Simulation summary

[PBEsol] Ga4CoRuSc3 (P-6, hexagonal): computed band gap = 0.0 eV
[PBEsol] Y2Pt4InGa (P-3m1), (10-10) surface, 3.8 Å film: work function = 3.7 eV